We ran r2SCAN+rVV10 on the monoclinic As2Te3 (100)/antifluorite K2Te (111) interface and found that its W_sep is 0.229 J/m2, its shortest nearest-neighbor distance across the interface is 3.42 Å and its interfacial dipole is 0.900 eV.

When the rhombohedral PdCoO2 (01-12)/cubic ZnFe2O4 (110) interface is calculated with r2SCAN+rVV10, the shortest nearest-neighbor distance across the interface is 1.88 Å and the interfacial dipole is -0.312 eV.

When P-3m1 MgCl2(0001) on R-3 CaSnO3(0001) is calculated with r2SCAN+rVV10 with HSE06 band edges, the VBM of the film relative to the substrate is -3.46 eV and the CBM of the film relative to the substrate is -1.26 eV.

We ran r2SCAN+rVV10 on the hexagonal Ti (0001)/grossite CaAl4O7 (11-1) interface and found that its shortest nearest-neighbor distance across the interface is 2.03 Å.

When the In0.3125Ga0.6875As0.375Sb0.625/Al0.75In0.25Sb heterojunction on InAs(001) is calculated with HSE06+SOC, the CBM of the second layer relative to the first layer is 0.833 eV, the VBM of the first layer relative to the second layer is 0.0847 eV, the calculated band gap E_g of the first layer is 0.308 eV and the calculated band gap E_g of the second layer is 1.23 eV.

We ran r2SCAN+rVV10 with HSE06 band edges on a vertical ZrS2/MgAl2S4 heterostructure of monolayers (remark: this method failed a lab check: barrier for holes) and found that its VBM of the bottom layer relative to the top layer is 1.05 eV.

When the NaSb0.75Ta0.25O3/AgNbO3 heterojunction on GdScO3(001) is calculated with a dielectric-dependent hybrid+SOC (remark: this method failed a lab check: barrier for electrons), the CBM of the second layer relative to the first layer is -0.338 eV.

When Fm-3m RbF(100) on R3m BaTiO3(11-20), fit 2 is calculated with r2SCAN+rVV10 with HSE06 band edges, the VBM of the film relative to the substrate is -2.03 eV and the CBM of the film relative to the substrate is 2.04 eV.

When a cubic GaAs (100)/cubic YN (100) stack is calculated with r2SCAN+rVV10 with HSE06 band edges, the VBM of the film relative to the substrate is 1.10 eV and the CBM of the film relative to the substrate is 1.34 eV.

We ran HSE06+SOC on Ge0.90625Sn0.09375/Si on Si0.71875Ge0.28125(001) and found that its CBM of the second layer relative to the first layer is -0.503 eV, its VBM of the first layer relative to the second layer is 1.11 eV, its calculated band gap E_g of the first layer is 0.329 eV and its calculated band gap E_g of the second layer is 0.940 eV.

We ran r²SCAN on Mn4Fe3B4 (P-4m2) and found that its lattice mismatch strain on MgO(001) (best symmetry-preserving match) is 1.7 %, its MCIA on MgO(001) (mismatch ≤ 2%) is 9 Å², its misfit strain for the best simple symmetry-preserving match to MgO(001) is 1.7 % and its strain ε at the optimal simple lattice match with MgO(001) is 1.7 %.

We ran HSE06+SOC on the InSb0.125As0.875/In0.1875Al0.8125As0.4375Sb0.5625 heterojunction on In0.75Al0.25As(001) and found that its CBM of the second layer relative to the first layer is 1.22 eV, its VBM of the first layer relative to the second layer is 0.151 eV, its calculated band gap E_g of the first layer is 0.139 eV and its calculated band gap E_g of the second layer is 1.51 eV.

When a monoclinic BiVO4 (010)/orthorhombic Ba2ZnSb2 (010) stack is calculated with r2SCAN+rVV10 with HSE06 band edges, the VBM of the film relative to the substrate is -2.80 eV and the CBM of the film relative to the substrate is -0.279 eV.

When the B1 KF (100)/tetragonal SrTiN2 (001) interface is calculated with r2SCAN+rVV10, the W_sep is 1.01 J/m2, the shortest nearest-neighbor distance across the interface is 2.53 Å and the interfacial dipole is -0.979 eV.

We ran r2SCAN+rVV10 on YPO4 (100) (zircon structure) with a TiN (001) overlayer and found that its equilibrium interface separation d_eq is 2.21 Å.

When P42/mnm MgF2(110) on Imma Zn2SnO4(100) [spinel (110)], fit 2 is calculated with r2SCAN+rVV10, the W_sep is 0.951 J/m2, the shortest nearest-neighbor distance across the interface is 2.01 Å and the interfacial dipole is 0.254 eV.